Calculated properties

## amorphous InGaZnO4 (cooled at 270 K/ps), O atom (bonded to 3 In and 1 Ga; 3.98 Å from the defect) at an O vacancy (charge +2; the missing O was bonded to 2 In and 2 Zn; nearest metals In at 2.2 Å, In at 2.4 Å, Zn at 2.7 Å, Zn at 2.9 Å and Zn at 3.1 Å)
r²SCAN results
remark: not checked against measurements; a learned potential made the glass; without the cell's charged background, about 0.2 eV higher per unit of positive charge; with the core hole its sign may differ
initial-state O 1s binding-energy shift (relative to its element's mean in the defect-free film): 0.51 eV
initial-state O 1s binding-energy shift (relative to the same atom without the defect): 0.08 eV